DFT results

Within PBEsol ΔSCF on r2SCAN+rVV10 geometries, a surface Ru atom (bonded to 9 Ru, and to 2 Si of the adsorbate; 0.1 Å above the adsorbate-free surface's top heavy atom) beside reacted Si2Cl6 (split into ClSi (on Ru), 3 × Cl (on Ru) and Cl2Si (on Ru)) on bare Ru(0001) (coverage 0.99 per nm²) (remark: its lab check passed, but had no case like this; other products may be lower) is found to have a core-level Ru 3d5/2 binding energy (from the Fermi level, calibrated to one measured line) of 279.68 eV and a core-level Ru 3d5/2 binding-energy shift (relative to the substrate's own line) of -0.31 eV.
A surface Ru atom (bonded to H, 6 Al and 4 Ru; level with the adsorbate-free surface's top heavy atom; one of 2 alike) beside reacted Pt(MeCp)Me3 (split into C8H12Pt (on Al and Ru), CH3 (on Al and Ru) and H (on Ru)) on bare (110) face of RuAl (coverage 1.00 per nm²) was studied in r2SCAN ΔSCF on r2SCAN+rVV10 geometries (remark: its lab check passed, but had no case like this; its calibration, in a metal, may not carry over; other products may be lower), where its core-level Ru 3d5/2 binding energy (from the Fermi level, calibrated to one measured line) equals 278.55 eV.
A Ru atom (bonded to 9 C, and to Si of the surface) of intact adsorbed RuCp2 on pristine p(2×2)-reconstructed Si(100) with buckled dimers (coverage 0.85 per nm²) was studied in HSE06 ΔSCF on r2SCAN+rVV10 geometries (remark: its lab check passed, but had no case like this; partly dissociated, with a bond stretched by over 18%; its calibration, in a metal, may not carry over; less sure for a transition metal in a compound), where its core-level Ru 3d5/2 binding energy (from the vacuum level of the adsorbate-free surface, calibrated to one measured line) equals 285.76 eV.
A Ru atom (bonded to 8 C) of gaseous dicarbonyl(cyclopentadienyl)(ethyl)ruthenium (RuCpEt(CO)2) (isolated molecule) was studied in r2SCAN ΔSCF on r2SCAN+rVV10 geometries (remark: its lab check passed, but lacked some of these elements; its calibration, in a metal, may not carry over; less sure for a transition metal in a compound), where its core-level Ru 3d5/2 binding energy (from the vacuum level, calibrated to one measured line) equals 287.28 eV.
A Ru atom (in C5H5Ru; bonded to 5 C, and to 3 O and Hf of the surface) of the adsorbed product of the step O-H* + RuCp2 → O-Ru(C5H5)* + CpH on hydroxylated (-111) surface of monoclinic HfO₂ with 2.3 terminal and 2.3 bridging OH groups per nm² (coverage 0.76 per nm²) was studied in PBEsol ΔSCF on r2SCAN+rVV10 geometries (remark: its lab check passed, but had no case like this; its calibration, in a metal, may not carry over; the product may have lower forms; less sure for a transition metal in a compound), where its core-level Ru 3d5/2 binding energy (from the vacuum level of the adsorbate-free surface, calibrated to one measured line) equals 285.78 eV.
Within HSE06 ΔSCF on r2SCAN+rVV10 geometries, a Ru atom (bonded to 5 C, and to 2 N and 2 Al of the surface) of intact adsorbed RuCp2 on bare AlN(10-10) (coverage 1.08 per nm²) (remark: its lab check passed, but had no case like this; partly dissociated, with a bond stretched by over 18%; its calibration, in a metal, may not carry over; less sure for a transition metal in a compound) is found to have a core-level Ru 3d5/2 binding energy (from the vacuum level of the adsorbate-free surface, calibrated to one measured line) of 286.30 eV.
Within r2SCAN ΔSCF on r2SCAN+rVV10 geometries, a Ru atom (in O4Ru; bonded to 4 O, and to 2 Mo of the surface) of reacted RuO4 (split into O3Ru (on Mo) and O (on Mo)) on p(2×1)-O/Mo(110) (0.5 ML, threefold hollow) (coverage 0.89 per nm²) (remark: its lab check passed, but had no case like this; its calibration, in a metal, may not carry over; other products may be lower; less sure for a transition metal in a compound) is found to have a core-level Ru 3d5/2 binding energy (from the Fermi level, calibrated to one measured line) of 281.00 eV.